Calculated properties

When Mg5Al3 (Amm2) is calculated with r2SCAN meta-GGA, the electronic DOS in a window of about ±0.4 eV centered on the Fermi energy is 0.388 states/eV per atom.